Compound & Symmetry & Case & Functional & Magnetization M [Bohr magnetons per atom] \\
\hline
PtFeCo3Ni3 & P4mm & -1% biaxial strain in the (001) plane & PBE & 1.2 \\
ScNiBO$_4$ & No. 26 & - & PBE+U & 0.0 \\
Mn$_2$Fe$_3$ & No. 69 & -1.2% (001) biaxial strain & PBEsol & 1.5 \\
Na4VFe3O8 & C2/m & - & r²SCAN & 0.8 \\
Ba$_2$CaOsO$_6$ & No. 225 & +0.75% (111) biaxial strain & revPBE & 0.2 \\
Au$_2$NiAg & No. 216 & lattice parameters set to Cu$_2$NiAg values & r²SCAN & 0.0 \\
BaFe$_2$HfO$_6$ & No. 155 & - & PBEsol & 0.6 \\
Cu$_2$NiV$_3$O$_8$ & No. 12 & - & r²SCAN & 0.1 \\
NbTi$_3$Se$_8$ & No. 115 & at 1 gigapascals & r²SCAN & 0.1 \\
Mn6ZnGeC2 & P4/mmm & +1.5% uniaxial strain along [001], other dimensions held & AM05 & 0.8 \\
Zr$_2$Mo$_2$InTe$_8$ & No. 44 & -0.5% (001) biaxial strain & PBE & 0.0 \\
SrFeCO$_2$ & No. 123 & +0.75% uniaxial deformation along [001] & RPBE & 0.3 \\